formula	space group	case	theory	result
Sr2As2O2Se3	C2/m	-	HSE06	calculated density 4.908 g/cc; average nearest-neighbour interatomic distance 2.237 Å; a 13.31 Å; lattice constant b 3.895 Å; length of lattice vector c 9.539 Å; conventional unit cell angle β 125.6 °
Ni2PtMnW2	P4mm	ε_biax = +0.8% in the (100) plane	HSE06	calculated band gap E_g 0.00 eV
GeSi3C3Sn	P3m1	-	PBEsol	electronic density of states near the Fermi level (within about 0.4 eV) 0.164 states/eV per atom
CuSnCd2Se4	Imm2	-	HSE06	electronic density of states near the Fermi level (within about 0.2 eV) 0.192 states/eV per atom